HSE06 gives PbPtSnO6 (space group P42nm) a computed band gap of 1.95 eV.

r2SCAN gives Ta2O5 (space group Pnma, #62) a bulk modulus of 118 GPa.

r2SCAN+rVV10 predicts that a Lu6Mg3O2N2Se6F2(111) slab (space group P-1, #2) has a surface energy of 0.78 J/m2.

r2SCAN gives Sc6WO12 (space group R-3, #148) a density of 4.98 g/cm³, an energy above competing phases of -10 meV/atom and a cohesive energy of 7.03 eV/atom.

GW (G₀W₀@r2SCAN) predicts that KMg2BiTe (space group Pnma, #62) (start: r²SCAN) has a computed band gap of 2.13 eV.

r2SCAN+rVV10 gives Mg2SnO4 (space group R-3m, #166) (spin polarisation off) a formation energy of -2.39 eV/atom.

r2SCAN+rVV10 gives Mg3VS4 (space group R-3m, #166) a computed band gap of 1.91 eV.

r2SCAN predicts that NaTi2O3 (space group P-3m1, #164) has a shear modulus of 86 GPa and a Young's modulus of 215 GPa.

PBEsol gives LuAuAl2 (space group P4/mmm, #123) a density of 9.79 g/cm³, an energy above competing phases of 122 meV/atom and a states at Fermi level of 0.34 per eV per atom.

r2SCAN gives ScTiRu4Al4 (space group Cmmm, #65) a volume of 14.4 Å³/atom.

LDA predicts that an orthorhombic MgSiN2(210) slab (space group Pna2_1, #33) has a surface energy of 2.35 J/m2.

r2SCAN gives a ScP2O2N3(100) slab (space group P2_1/c, #14) an ionization potential of 4.60 eV.